At the DFT-HSE06 level, Al₂Te₄Se (space group I4/m) (remark: doubtful: it includes the strain energy of another functional's geometry) shows an E_mix (ref. Al₂Se₅ and Al₂Te₅, both I4/m) of 97.16 meV atom⁻¹.